Simulation summary

DFT (PBE) gives Nd2 Tl3 Zn3 [Pmmm, #47] ((010) in-plane biaxial strain of -0.8%) a density of states within about 0.2 eV of the Fermi level of 1.261 states/eV per atom, a spin polarisation near the Fermi level of 42.14 %, a largest spin moment on one atom of 3.173 μB, an energy relative to the unstrained cell of 0.704 meV/atom and a mean in-plane stress, positive in tension of -0.555 GPa.
DFT-LDA gives Ba1 O6 Ru2 Sr1 [Fm$\bar{3}$m, #225] a density of states within about 0.2 eV of the Fermi level of 0.805 states/eV per atom, a spin polarisation near the Fermi level of 7.88 % and a largest spin moment on one atom of 0.665 μB.
DFT (PBE) predicts that Hf1 Pd5 [F$\bar{4}$3m, #216] (P = 10 GPa) has a density of states within about 0.2 eV of the Fermi level of 0.661 states/eV per atom.
DFT (PBEsol) predicts that As1 Bi1 O4 Y4 [C2/m, #12] (ε = -4.5% along [010], all other strain components zero) has a density of states within about 0.2 eV of the Fermi level of 0.125 states/eV per atom, an energy relative to the unstrained cell of 18.97 meV/atom and a uniaxial stress, positive in tension of -7.049 GPa.
DFT (PBE) gives Mo2SbS2 [P21/m] (-3% uniaxial strain along [001], other dimensions held) a density of states within about 0.2 eV of the Fermi level of 0.331 states/eV per atom, an energy relative to the unstrained cell of 6.342 meV/atom and a uniaxial stress, positive in tension of -3.434 GPa.
SCAN gives Zr4InAlN2 [P-6m2] a density of states within about 0.2 eV of the Fermi level of 0.362 states/eV per atom.
DFT (PBE) predicts that As1 Nb4 P3 [C2, #5] (+2.4% uniaxial deformation along [010]) (remark: doubtful) has a density of states within about 0.2 eV of the Fermi level of 0.151 states/eV per atom.
DFT (PBE) gives Al2 Sc1 [Fd$\bar{3}$m, #227] (constrained to the ScCo$_2$ lattice) a density of states within about 0.2 eV of the Fermi level of 0.578 states/eV per atom.